Calculated properties

We ran r²SCAN+rVV10//rev-vdW-DF2 on the reaction SiH2I2* → SiH2I* + I* on Si-terminated tetragonal WSi2(112) precovered with 12.9 O per nm² (1.24 nm² cell) (remark: the same calculation in rev-vdW-DF2 missed its lab check on clean surfaces' barriers; the surface itself rearranges; it may split as it lands; may include a further rebuilding of the surface; only an estimate, as no saddle converged) and found that its activation barrier from the adsorbed reactant is 1.72 eV.

When a bilayer of H-MoSTe (S-Mo-Te from the bottom) midway between AbA BaB and AbA CbC stacking (sites lettered from the bottom, anions in capitals) is calculated with optB86b-vdW (remark: not checked against measurements; rough, as the gap is nearly or fully closed), the electrostatic potential step (vacuum above minus below) is 2563.9 mV.

We ran optB88-vdW//rev-vdW-DF2 on the Ti(CH3)Cl3/SiH2Cl2 process 5 Ti(CH3)Cl3 (gas) + 24 SiH2Cl2 (gas) -> Ti5Si3 (solid) + 21 SiHCl3 (gas) + 11 H2 (gas) + 5 CH4 (gas) (remark: this method missed its lab check, putting depositions too far uphill) and found that its electronic reaction energy is -3.35 eV, its reaction free energy with each gas at 1 bar (200 °C) is -5.56 eV, its reaction free energy with each gas at 1 bar (300 °C) is -6.01 eV and its reaction free energy with each gas at 1 bar (400 °C) is -6.49 eV.

We ran HSE on a substitutional Fe impurity at the Si site in β-silicon carbide (3C polytype, charge +1, spin 1/2, about D2d symmetry, nucleus: Fe with 4 C at 1.89 to 1.90 Å, part of the defect and with the most spin) (remark: transition-metal guests' couplings missed their lab check; the ground state is unsure; may be spin-contaminated; the orbital term is left out, and may be large) and found that its isotropic ⁵⁷Fe hyperfine coupling a is -6.11 MHz and its axial ⁵⁷Fe hyperfine coupling b (A∥ = a + 2b) is 21.4 MHz.